Calculated properties

Compound; Space group; System; Method; Result; observed
zinc-blende AlP; F-43m; -; B3LYP; "calculated E_g^dir 4.38 eV; ρ 2.29 g/cm^3; energy relative to the most stable decomposition products -800 meV atom⁻¹"; smallest direct gap 3.58 eV (zincblende, 300 K), density 2.4 g/cm³ (cubic, 300 K)
In₃BiS₄; Cc, monoclinic; O interstitial defect; the study of a defect (r2SCAN+rVV10, against HSE06's band edges); "defect formation energy for a midgap Fermi level, minimized over the allowed atomic chemical potentials 0.54 eV; midgap interstitial formation energy E_form relative to the elemental phase -2.36 eV"; -
SnV₃; Cmcm, orthorhombic; -; DFT-r2SCAN; formation energy -0.12 eV/atom; SnV3 (cubic, Pm-3n): formation enthalpy -66.9 kJ/mol (298 K)
Cu₉SbAs₂S₁₂; I4̄2m, tetragonal; (1 1 6) facet; DFT-r2SCAN; surface formation energy 0.35 J/m2; -
SnZnMgO₄; Imma, orthorhombic; -; an optimally tuned hybrid (PBE-based, with a spin-orbit correction); calculated direct–fundamental bandgap difference (optimally tuned hybrid functional) 0.00 eV; -
Sn₃Au₂; P6₃/mmc, hexagonal; -; r2SCAN+rVV10; volume per atom 23.9 Å³ per atom; -
AuCsSiS₃; C2/m, monoclinic; -; DFT-HSE06; calculated energy gap 2.85 eV; -
SnPbTe₂; P4/mmm, tetragonal; -; DFT-r2SCAN; "elastic shear modulus 28 GPa; Young's modulus (Y) 69 GPa"; -
Ti6C3N2H; C2/m; (100) surface; BEEF-vdW, on RPBE's structures; E_ads(H) from BEEF-vdW -0.57 eV; -
Bi₃GaNd₅; P6₃/mcm, hexagonal; (112̄0) facet; r2SCAN+rVV10; surface formation energy 1.04 J/m2; -
La₃Si₂; P4/mbm, tetragonal; -; DFT-r2SCAN; "ρ 5.55 g/cm^3; energy relative to the most stable decomposition products 12 meV atom⁻¹; atomization energy per atom 4.93 eV/atom; N(E_F) 0.80 per eV per atom"; density 5.633 g/cm³ (X-ray)
Mg₂AsN₃; Cmc2₁, orthorhombic; -; DFT-r2SCAN; "ρ 3.83 g/cm^3; energy relative to the most stable decomposition products -139 meV atom⁻¹; atomization energy per atom 4.10 eV/atom"; -
Ti3Se3S; Cm; -; r2SCAN+rVV10; "weighted surface energy γ̄ (Wulff shape) 0.72 J/m2; Wulff area ratio A_{hkl}/A_total for the dominant form 45 %; flatness of the equilibrium crystal habit 1.539; particle elongation (Gibbs–Wulff construction) 1.06; energy of formation of a 5 nm nanocrystal -1.307 eV/atom"; -
BaPtSi3; I4mm; -; DFT-r2SCAN; mean formation energy of a set of vacancies 1.32 eV; -
Ir₂Mg₄B₃; C2/m, monoclinic; (1 1 1) facet; DFT-r2SCAN; surface formation energy 1.47 J/m2; -
LiCu3TiTe4; P-43m; -; r2SCAN+rVV10; "elastic shear modulus 17 GPa; Young's modulus (Y) 44 GPa"; -